DFT results

When YMoO₃ [R3c] is calculated with r²SCAN+U, the maximum altermagnetic splitting ΔE_max is 0.13 eV, the mean altermagnetic spin-splitting energy ⟨ΔE⟩ is 0.027 eV and the altermagnetic (AM) stabilisation energy ΔE = min(E_non-AM) − min(EAM) is 14.7 meV per magnetic atom.

We ran PBEsol+DMFT at 600 K with a fixed double counting on Ti₂V [P3̄m1] and found that its relative DMFT spectral weight of the magnetic ions at the poorer gap edge (taken as 0 for no gap or a gap set by a wide band) is 0.00 %.

When Ca5CAs2 [Cmcm] is calculated with r²SCAN (remark: the magnetic order is undecided), the magnetization M is 0.03 Bohr magnetons per atom.

When Ca₄NiO₅ [Pmc2₁] is calculated with HSE, the mean atomic volume is 12.8 Å³ per atom.

When Rh₂Se₃ [Pbcn] is calculated with r²SCAN+rVV10, the magnetization M is 0.00 Bohr magnetons per atom.

When V6Rh7Bi7 [R3] is calculated with LDA (remark: the magnetic order is undecided), the highest magnetic moment on any atom is 0.43 μ_B, the spontaneous magnetization is 0.06 T, the Fermi-level spin polarization magnitude is 85 % and the FM stabilisation energy against the most favourable competing order is 4 meV per magnetic atom.

When GaTi2SiN5 [P21/c] is calculated with r²SCAN, the volumetric mass density is 4.60 g/cc, the E_hull (compound itself excluded from the hull) is 121 meV atom⁻¹ and the cohesive energy is 5.78 eV/atom.

When CuZn₃O₃ [Pmm2] is calculated with r²SCAN, the mean atomic volume is 11.8 Å³ per atom.

We ran r²SCAN+U+rVV10 on Bi₂Fe₂O₅ [Pnma] and found that its volumetric mass density is 8.19 g/cc and its E_hull (compound itself excluded from the hull) is 115 meV atom⁻¹.

When VRhGa₂ [P3̄m1] is calculated with r²SCAN, the volumetric mass density is 8.27 g/cc, the E_hull (compound itself excluded from the hull) is 158 meV atom⁻¹, the cohesive energy is 4.31 eV/atom and the total density of states (TDOS) at EF is 0.49 per eV per atom.

When ScSbN [P3m1] is calculated with r²SCAN+rVV10, the mean atomic volume is 17.0 Å³ per atom.

When ZnMnCrTe₃ [P3m1] is calculated with r²SCAN+rVV10, the E_f is -0.47 eV/atom.